DFT results

r2SCAN+U shifted to the HSE06 gap gives Ce1 K1 Mo2 O8 (P-3m1) an index of refraction at 589 nm for light polarized perpendicular to the c-axis of 1.78 and a c-axis refractive index at 589 nm of 1.83.
r2SCAN+rVV10 shifted to the HSE06 gap gives Bi1 In1 Se2 (R3m) an index of refraction at 589 nm for light polarized perpendicular to the c-axis of 4.99 and a c-axis refractive index at 589 nm of 4.94.
r2SCAN shifted to the HSE06 gap gives O5 Te1 Th1 (C2/c) a refractive index at 589 nm for light polarized along b of 1.91, a c-axis refractive index at 589 nm of 1.91 and a n(589 nm) for E ⊥ bc of 2.00.
r2SCAN+rVV10 shifted to the HSE06 gap gives Ag1 Br6 Cu1 Rb1 (Cm) a refractive index n at 32° from [100] (λ = 589 nm) of 1.47, a refractive index at 589 nm at 21° to the c axis of 2.67 and a refractive index at 589 nm for light polarized along b of 1.79.